{"compound": "Zn2Sn2As3N", "space_group": "C2", "method": "r²SCAN+rVV10", "energy of formation [eV/atom]": -0.14}